DFT results

YSc₂Au₃ (No. 123)
functional: DFT (r2SCAN)
nearest-neighbour Sc–Au distance: 2.89 Å
nearest-neighbour Y–Au distance: 3.13 Å

Sc₄Co₃Ni (No. 123)
functional: DFT (r2SCAN)
on-site magnetic moment m_Sc: -0.30 Bohr magnetons
on-site magnetic moment m_Ni: 0.48 Bohr magnetons

Sr4Ti3Nb2O15 (R-3m)
functional: r2SCAN shifted to the HSE06 gap
photon energy at which the direct absorption coefficient reaches 1 μm⁻¹: 3.60 eV
calculated E_onset − E_g: 0.48 eV
photon energy at which the direct absorption coefficient reaches 10 μm⁻¹: 3.92 eV
absorption coefficient at 589 nm from direct transitions: 0.00 per μm
maximum theoretical PV efficiency for a 0.5-micrometer-thick absorber (direct absorption only): 0.9 %

SrPdAl₃ (No. 63)
functional: DFT (r2SCAN)
Sr 4d projected DOS at the Fermi level (states/eV per Sr atom): 0.32
Pd 4d projected DOS at the Fermi level (states/eV per Pd atom): 0.14
Al 3p projected DOS at the Fermi level (states/eV per Al atom): 0.26